DFT results

r2SCAN predicts that Zr4RhTe8 (P-3m1) has a net spin moment of 0.0 μB/atom.
r2SCAN predicts that the (101) surface plane of SnCoHo (Pnma) has a surface energy γ of 1.1 J/m2.
r2SCAN predicts that AlIn2Pd5 (Pbam) has a bulk modulus of 152 GPa.
r²SCAN+rVV10 gives CdCl2 (Pnnm) an E_form of -1.4 eV atom⁻¹. As measured, CdCl2 (C19, R-3m) has a formation enthalpy of -389 kJ/mol (298 K).
HSEsol predicts that Sc16PoTe8S15 (Cmm2) has a calculated band gap of 1.4 eV.
LDA gives Pd6Yb2Si (R-3m) (remark: the magnetic order is undecided) a net spin moment of 0.1 μB/atom.
r2SCAN predicts that Nb15MnLaSr7O48 (P1) (remark: the magnetic order is undecided) has a net spin moment of 0.0 μB/atom.
r2SCAN predicts that MgLa2O2 (I4/mmm) has a shear modulus of 26 GPa and a Young modulus of 66 GPa.
r2SCAN predicts that TlSc8Se3S9 (P-3m1) has an E_form of -2.0 eV atom⁻¹.
HSE06 gives AgHF2 (Pa-3) a calculated band gap of 3.4 eV.
r2SCAN gives YSc2SbO7 (Cmcm) a V/N of 12 Å³ per atom.
PBEsol gives ordered Hf0.5Ti0.5TaMoPb (Cmmm) an E_form of -0.1 eV atom⁻¹.
r2SCAN gives the (110) surface plane of Al2CuCo (Cmme) (no spin) an E_vac − E_F of 4.7 eV.
r²SCAN+rVV10 gives the (001) surface of In31MoSe40S8 (P1) (remark: may be polar) a surface energy γ of 0.5 J/m2.
r2SCAN gives K2BeF4 (Pnma) a calculated density of 2.70 g/cm3, an E_compound − E_competing phases of -32 meV atom⁻¹ and an atomization energy per atom of 4.61 eV atom⁻¹.
G0W0@r²SCAN (with r²SCAN's spin-orbit coupling added) gives Ba3H5I (Cmcm) a calculated smallest direct gap from G0W0 with spin-orbit coupling of 4.59 eV and a calculated energy of the minimum direct gap above E_g in G₀W₀ with SO coupling of 0.20 eV.